First-principles data

Compound, Symmetry, System, Method, Remark, Result
Cd₃S₂Se, "Cmc2₁, orthorhombic", -, DFT (PBEsol), doubtful, "orientationally averaged electronic relative permittivity εr,∞ 6.736; long-wavelength index of refraction (isotropic average) 2.595"
SnBaLi₂Te₂Se₂, "Fmm2, orthorhombic", at the lattice parameters of Li₂SrSnTe₂Se₂, DFT (PBEsol), doubtful, "orientationally averaged electronic relative permittivity εr,∞ 7.723; long-wavelength index of refraction (isotropic average) 2.779"
BaCa2SrNb2O9, P-3m1, -, EV93, -, "orientationally averaged electronic relative permittivity εr,∞ 3.819; long-wavelength index of refraction (isotropic average) 1.954; optical birefringence (extraordinary minus ordinary) -0.193"
Ru₃Ti₂P₂, "R3m, rhombohedral", -, DFT (PBEsol), doubtful, "orientationally averaged electronic relative permittivity εr,∞ 27.28; long-wavelength index of refraction (isotropic average) 5.223"